Simulation summary

r²SCAN+rVV10 predicts that rhombohedral ZnTiO₃ (0001) on a rhombohedral ZrCl₂ (0001) substrate has a work per unit area to separate the interface into two free surfaces of 0.36 J/m^2, a minimum interfacial distance of 2.65 Å and an interface dipole (ID) of 0.50 eV.
r²SCAN with HSE06 band edges predicts that the c-BN (001)/VCoSi interface (remark: this method failed its lab check) has an Ec − EF at the interface of 3.07 eV and an EF − Ev at the interface of 2.71 eV.
r²SCAN+rVV10 with HSE06 band edges gives I-42d CdSnP2(110) on P-4m2 AlInAs2(112) [zincblende (110)], fit 2 (remark: not checked against measurements) a VBO (CdSnP₂ − AlInAs₂) of -0.18 eV and a CBO (CdSnP₂ − AlInAs₂) of -0.38 eV.
r²SCAN+rVV10 gives Pm-3m HoRh(100) on Im-3m Cs(100) a work per unit area to separate the interface into two free surfaces of 1.18 J/m^2, a minimum interfacial distance of 3.07 Å and a contact potential difference V_CPD of 2.09 eV.